Calculated properties

compound & symmetry & functional & result \\
\hline
CoNi$_{3}$ & No. 25 & r²SCAN & mean Bader charge (Co) 0.18 e; mean Bader charge (Ni) -0.06 e \\
LiRhPtGa & No. 216 & r²SCAN & mean Bader charge (Li) 0.84 e; mean Bader charge (Rh) -0.51 e; mean Bader charge (Pt) -1.04 e; mean Bader charge (Ga) 0.70 e \\
MnAu6Zn5 & P2/m & r²SCAN & mean Bader charge (Mn) 1.01 e; mean Bader charge (Au) -0.68 e; mean Bader charge (Zn) 0.61 e \\
C$_{16}$H$_{18}$Cl$_{2}$O$_{2}$Sn & No. 2 & r²SCAN+rVV10 & mean Bader charge (Sn) 1.84 e; mean Bader charge (H) 0.06 e; mean Bader charge (C) 0.05 e; mean Bader charge (O) -1.18 e; mean Bader charge (Cl) -0.65 e \\
Hf$_{4}$InN & No. 10 & r²SCAN & mean Bader charge (Hf) 0.74 e; mean Bader charge (In) -0.94 e; mean Bader charge (N) -2.03 e \\
Rb$_{2}$SrPbBr$_{6}$ & No. 14 & r²SCAN+rVV10 & mean Bader charge (Rb) 0.85 e; mean Bader charge (Sr) 1.58 e; mean Bader charge (Pb) 1.22 e; mean Bader charge (Br) -0.75 e \\
Tc(SO$_{4}$)$_{2}$ & No. 15 & r²SCAN+rVV10 & mean Bader charge (Tc) 2.18 e; mean Bader charge (S) 4.00 e; mean Bader charge (O) -1.27 e \\
Ca2LaRuO6 & Pc & r²SCAN & mean Bader charge (Ca) 1.58 e; mean Bader charge (La) 2.14 e; mean Bader charge (Ru) 2.13 e; mean Bader charge (O) -1.24 e \\
In2(BF4)F & Cm & r²SCAN+rVV10 & mean Bader charge (In) 0.86 e; mean Bader charge (B) 2.52 e; mean Bader charge (F) -0.85 e \\
Hf$_{3}$Mo$_{3}$As$_{2}$P & No. 189 & r²SCAN & mean Bader charge (Hf) 1.53 e; mean Bader charge (Mo) -0.09 e; mean Bader charge (As) -1.49 e; mean Bader charge (P) -1.34 e \\
NbRhGe & Pnma & r²SCAN & mean Bader charge (Nb) 1.23 e; mean Bader charge (Rh) -0.81 e; mean Bader charge (Ge) -0.42 e \\
Ti2PdIn & P4/mmm & r²SCAN & mean Bader charge (Ti) 1.12 e; mean Bader charge (Pd) -1.38 e; mean Bader charge (In) -0.85 e \\
Sc$_{2}$PtCu$_{2}$ & No. 71 & r²SCAN & mean Bader charge (Sc) 1.61 e; mean Bader charge (Pt) -1.71 e; mean Bader charge (Cu) -0.76 e \\
KS2F9 & P-1 & r²SCAN+rVV10 & mean Bader charge (K) 0.92 e; mean Bader charge (S) 2.57 e; mean Bader charge (F) -0.67 e \\
TiTa2Nb2 & C2/m & r²SCAN & mean Bader charge (Ti) 0.93 e; mean Bader charge (Ta) -0.25 e; mean Bader charge (Nb) -0.22 e \\
BaSrPtGa & No. 160 & r²SCAN+rVV10 & mean Bader charge (Ba) 0.93 e; mean Bader charge (Sr) 0.92 e; mean Bader charge (Pt) -1.69 e; mean Bader charge (Ga) -0.16 e \\
Al$_{2}$Sn$_{2}$Se$_{5}$ & No. 12 & r²SCAN+rVV10 & mean Bader charge (Al) 2.21 e; mean Bader charge (Sn) 0.97 e; mean Bader charge (Se) -1.27 e \\
Pd$_{5}$B$_{2}$ & No. 15 & r²SCAN & mean Bader charge (Pd) -0.08 e; mean Bader charge (B) 0.19 e \\
SrPdO(AsO$_{4}$) & No. 15 & r²SCAN & mean Bader charge (Sr) 1.69 e; mean Bader charge (Pd) 1.26 e; mean Bader charge (As) 2.77 e; mean Bader charge (O) -1.15 e \\
ScMgPd$_{2}$ & No. 225 & r²SCAN & mean Bader charge (Sc) 1.63 e; mean Bader charge (Mg) 1.56 e; mean Bader charge (Pd) -1.60 e \\
BiVO$_{4}$ (bismuth vanadate) & No. 15 & r²SCAN & mean Bader charge (Bi) 2.10 e; mean Bader charge (V) 2.22 e; mean Bader charge (O) -1.08 e \\
LaYPtZn & No. 38 & r²SCAN & mean Bader charge (La) 1.31 e; mean Bader charge (Y) 1.62 e; mean Bader charge (Pt) -1.99 e; mean Bader charge (Zn) -0.94 e \\
As1 Ba6 Br3 Rh2 & C2/m & r²SCAN+rVV10 & mean Bader charge (Ba) 1.25 e; mean Bader charge (Rh) -1.60 e; mean Bader charge (As) -1.78 e; mean Bader charge (Br) -0.85 e \\
Rb$_{2}$TlPaI$_{8}$ & No. 2 & r²SCAN+rVV10 & mean Bader charge (Rb) 0.83 e; mean Bader charge (Tl) 0.62 e; mean Bader charge (Pa) 2.14 e; mean Bader charge (I) -0.55 e \\